Computed values

formula & system & functional & remark & E$_{seg}$,min (from a substitutional site in bulk TiSi$_{2}$, negative if bound) [eV] \\
\hline
Cl substitution for Ti at the (131) TB of C54 TiSi$_{2}$ & boundary solute density of one atom per 0.73 nm², a, b and c assigned from shortest to longest axis & DFT-r2SCAN & not checked against measurements; the solute relaxes over 1 Å off that site & -1.24 \\